Calculated properties

compound & system & theory & remark & forward-barrier shift from zero-point motion with hydrogen [eV] & forward-barrier shift from zero-point motion with deuterium [eV] & ZPE(transition state) − ZPE(final state) for hydrogen [eV] & zero-point energy correction to the reverse barrier for deuterium [eV] & ΔZPE of reaction for H [eV] & reaction ZPE change, products minus reactants, with D [eV] \\
\hline
O vacancy in the near-interface region of amorphous SiO$_2$ on a single MoS$_2$ layer & 2.5 Å into the amorphous SiO2 from interface 1, total charge 0, reaction: Si-Si + HF → Si-F + H-Si & r2SCAN+rVV10 & one path at one site in one model; only H's modes are counted; not checked against measurements & -0.146 & -0.103 & -0.090 & -0.063 & -0.057 & -0.040 \\
threefold-coordinated Si atom with one dangling bond and three Si neighbours, near the interface between HfO$_2$ and Si(001) & 0.7 Å into the Si from interface 2, the lower (001) face of Si against HfO2, total charge 0, reaction: Si• + HCl → Si-Cl + H & DFT (r2SCAN) & one path at one site in one model; the released atom ends up bonded, not free; the products have a lower arrangement; only H's modes are counted; not checked against measurements & -0.075 & -0.053 & -0.103 & -0.073 & 0.027 & 0.019 \\
regular O atom near the interface of amorphous SiO2 on β-Ga2O3(-201) & 0.4 Å into the amorphous SiO2 from interface 2, total charge +1, reaction: O-H → H on another O, sought towards the channel's middle & DFT (r2SCAN) & one path at one site in one model; only H's modes are counted; not checked against measurements & -0.128 & -0.091 & -0.138 & -0.097 & 0.010 & 0.007 \\
threefold-coordinated Si atom bonded to two Si and one O, close to the interface of HfO$_2$/SiO$_2$ on Si(001) & 0.5 Å into the Si from interface 4, the lower (001) face of Si against SiO2, total charge 0, reaction: Si-H → bare Si + H in a nearby bond & DFT (r2SCAN) & one path at one site in one model; the bonds that change differ from those named; only H's modes are counted; the same calculation in HSE06 missed its lab check & -0.058 & -0.041 & -0.065 & -0.046 & 0.007 & 0.005 \\
near-interface regular Al–O bond, a-Al$_2$O$_3$ on a-In$_3$GaZn$_2$O$_8$ & 0.1 Å into the amorphous In3GaZn2O8 from interface 1, total charge 0, reaction: Al-O + H2 → Al-H + H-O & DFT (r2SCAN) & one path at one site in one model; only H's modes are counted, with one too many at the saddle; not checked against measurements & 0.120 & 0.085 & 0.003 & 0.002 & 0.116 & 0.082 \\
O vacancy in the vicinity of the a-InGaZnO$_4$/a-Al$_2$O$_3$ interface & 1.5 Å into the amorphous InGaZnO4 from interface 1, total charge +1, reaction: H in the O vacancy → the vacancy + H on a nearby anion & DFT (r2SCAN) & one path at one site in one model; only H's modes are counted; not checked against measurements & -0.049 & -0.035 & -0.179 & -0.127 & 0.130 & 0.092 \\
Si dangling bond back-bonded to three N atoms near the interface of Si$_3$N$_4$ on the polar faces of GaN & 5.1 Å into the amorphous Si3N4 from interface 2, the N face, (000-1), of GaN against Si3N4, total charge 0, reaction: Si-H → bare Si + H on a nearby anion & DFT (r2SCAN) & one path at one site in one model; only H's modes are counted; not checked against measurements & -0.067 & -0.048 & -0.150 & -0.106 & 0.082 & 0.058 \\
an O vacancy near the interface of SiO2 on Si(001) (model 2) & 1.4 Å into the Si from interface 1, total charge 0, reaction: Si-Si + HF → Si-F + H-Si & DFT (r2SCAN) & one path at one site in one model; may include a change elsewhere in the stack; only H's modes are counted; not checked against measurements & -0.184 & -0.130 & -0.095 & -0.067 & -0.088 & -0.063 \\
threefold-coordinated Si atom with one dangling bond and three Si neighbours, near the interface between Si$_2$N$_2$O and Si(001) & 1.0 Å into the Si from interface 2, total charge -1, reaction: Si-H + H in a bond of the channel → bare Si + H2 & DFT (r2SCAN) & one path at one site in one model; the bonds that change differ from those named; the products have a lower arrangement; only H's modes are counted, with one too many at the saddle; the same calculation in HSE06 missed its lab check & -0.021 & -0.015 & -0.026 & -0.018 & 0.005 & 0.004 \\
Si dangling bond back-bonded to two O atoms and one Si atom near the SiO$_2$/Si$_{0.75}$Ge$_{0.25}$(110) interface (Si$_{0.75}$Ge$_{0.25}$ strained to Si) & 1.4 Å into the amorphous SiO2 from interface 1, total charge 0, reaction: Si-H + H2O → Si-OH + H2 & DFT (r2SCAN) & one path at one site in one model; the products have a lower arrangement; only H's modes are counted; not checked against measurements & -0.167 & -0.118 & -0.013 & -0.009 & -0.154 & -0.109 \\
Si dangling bond back-bonded to three C atoms near the Al$_2$O$_3$/4H-SiC(0001) interface & 0.8 Å into the 4H-SiC from interface 1, the Si face, (0001), of 4H-SiC against Al2O3, total charge +1, reaction: Si-H → bare Si + H in a nearby bond & DFT (r2SCAN) & one path at one site in one model; the end is hardly a minimum; only H's modes are counted, with one too many at the saddle; the same calculation in HSE06 missed its lab check & 0.035 & 0.025 & -0.012 & -0.008 & 0.047 & 0.033 \\
trivalent Si center back-bonded to two N atoms and one O atom near the Si(001)/Si$_4$O$_5$N$_2$ interface & 4.1 Å into the amorphous Si4O5N2 from interface 1, total charge 0, reaction: Si-H + H′2 → Si-H′ + HH′ & DFT (r2SCAN) & one path at one site in one model; only H's modes are counted; not checked against measurements & 0.024 & 0.017 & 0.033 & 0.023 & -0.009 & -0.006 \\
a regular O atom near the interface of amorphous HfO2 on amorphous In2O3 & 0.7 Å into the amorphous HfO2 from interface 2, total charge +1, reaction: O-H → H on another O, sought towards the channel's middle & DFT (r2SCAN) & one path at one site in one model; only H's modes are counted; not checked against measurements & -0.107 & -0.076 & -0.145 & -0.102 & 0.038 & 0.027 \\
near-interface regular Zr–O bond, a-ZrO$_2$ on a-SiO$_2$ & 2.1 Å into the amorphous ZrO2 from interface 1, total charge 0, reaction: Zr-O + H2O → Zr-OH + H-O & DFT (r2SCAN) & one path at one site in one model; the bonds that change differ from those named; an end point may not be fully relaxed; may include a change elsewhere in the stack; more than one step, with one saddle converged; the path dips below its end; only H's modes are counted, with one too many at the saddle; not checked against measurements & -0.008 & -0.006 & 0.003 & 0.002 & -0.010 & -0.007 \\
oxygen vacancy near the interface between amorphous Al$_2$O$_3$ and ZnO(11-20) & 5.3 Å into the amorphous Al2O3 from interface 1, total charge +1, reaction: H in the O vacancy → the vacancy + H on a nearby anion & DFT (r2SCAN) & one path at one site in one model; the products have a lower arrangement; only H's modes are counted; not checked against measurements & -0.039 & -0.027 & -0.145 & -0.102 & 0.106 & 0.075 \\
C_3≡Si• defect near the interface of SiO$_2$ on the polar faces of 4H-SiC & 0.8 Å into the 4H-SiC from interface 1, the Si face, (0001), of 4H-SiC against SiO2, total charge 0, reaction: Si• + HCl → Si-Cl + H & DFT (r2SCAN) & one path at one site in one model; the released atom ends up bonded, not free; the reactants have a lower arrangement; only H's modes are counted, with one too many at the saddle; not checked against measurements & -0.150 & -0.106 & -0.169 & -0.120 & 0.020 & 0.014 \\